Calculated properties

We ran PET-MAD-S 1.6 (machine-learned potential) on BaNiS2 (P4/nmm) (uniaxial ε_[110] = +2%, ε_⊥ = 0) and found that its strain-induced change in total energy is 3.913 meV atom⁻¹ and its uniaxial stress (tension positive) is 2.829 GPa.
When BaPbO3 (Imma) (-1.5% uniaxial strain along [100], other dimensions held) is calculated with DFT-PBE, the strain-induced change in total energy is 2.190 meV atom⁻¹ and the uniaxial stress (tension positive) is -2.703 GPa.
We ran PET-OMat-S (machine-learned potential) on MgCr4O8 (F-43m) (biaxially strained by +0.5% in the (001) plane) and found that its strain-induced change in total energy is 0.221 meV atom⁻¹ and its average in-plane stress (tensile positive) is 0.633 GPa.
We ran DFT (LDA) on TiOHCl (Pmm2) (+1.6% biaxial strain parallel to (001), zero out-of-plane strain) (remark: doubtful) and found that its strain-induced change in total energy is 4.800 meV atom⁻¹ and its average in-plane stress (tensile positive) is 4.123 GPa.
We ran MACE-MPA-0 (machine-learned potential) on TiO2 (Pnma) (-4.5% biaxial strain parallel to (001), zero out-of-plane strain) (remark: doubtful) and found that its strain-induced change in total energy is 19.79 meV atom⁻¹ and its average in-plane stress (tensile positive) is -3.721 GPa.
When TmAgGe (P-62m) (-4.5% biaxial strain parallel to (0001), zero out-of-plane strain) is calculated with MACE-MPA-0 (machine-learned potential), the strain-induced change in total energy is 58.89 meV atom⁻¹ and the average in-plane stress (tensile positive) is -11.61 GPa.
We ran MACE-MPA-0 (machine-learned potential) on ScGaAl2O6 (R3) (under uniaxial strain of +1.5% in the [0001] direction) and found that its strain-induced change in total energy is 1.668 meV atom⁻¹ and its uniaxial stress (tension positive) is 3.683 GPa.
We ran EAM (force field) on PtCu3Al8 (C222) (biaxially strained by -2% in the (100) plane) and found that its strain-induced change in total energy is 3.875 meV atom⁻¹ and its average in-plane stress (tensile positive) is -1.897 GPa.
When FeB (Pnma) (-0.5% uniaxial strain along [001]) is calculated with MACE-MPA-0 (machine-learned potential), the strain-induced change in total energy is 0.228 meV atom⁻¹ and the uniaxial stress (tension positive) is -1.874 GPa.
We ran DFT-PBE on ScInN2 (R-3m) (biaxially strained by +3% in the (10-10) plane) and found that its strain-induced change in total energy is 23.16 meV atom⁻¹ and its average in-plane stress (tensile positive) is 9.296 GPa.
We ran DFT-PBE on Sn2Sb2Se5 (Cm) (under uniaxial strain of -1% in the [100] direction) and found that its strain-induced change in total energy is 0.460 meV atom⁻¹ and its uniaxial stress (tension positive) is -0.485 GPa.
When ScIn2GaO6 (R3) (+3% biaxial strain parallel to (0001), zero out-of-plane strain) is calculated with MACE-MPA-0 (machine-learned potential), the strain-induced change in total energy is 26.49 meV atom⁻¹ and the average in-plane stress (tensile positive) is 11.06 GPa.
We ran PET-MAD-S 1.6 (machine-learned potential) on CsCl-type PdIn (biaxially strained by +1% in the (001) plane) and found that its strain-induced change in total energy is 0.362 meV atom⁻¹ and its average in-plane stress (tensile positive) is 0.428 GPa.
We ran DFT-PBE on RuAl2 (I4/mmm) (under uniaxial strain of +2% in the [100] direction) and found that its strain-induced change in total energy is 3.767 meV atom⁻¹ and its uniaxial stress (tension positive) is 4.321 GPa.
We ran DFT-PBE on LiInTe2 (P3m1) (biaxially strained by +0.75% in the (0001) plane) and found that its strain-induced change in total energy is 0.730 meV atom⁻¹ and its average in-plane stress (tensile positive) is 0.401 GPa.
We ran DFT (LDA) on rock-salt ZnO (Fm-3m) (biaxially strained by +2% in the (111) plane) and found that its strain-induced change in total energy is 7.595 meV atom⁻¹ and its average in-plane stress (tensile positive) is 6.349 GPa.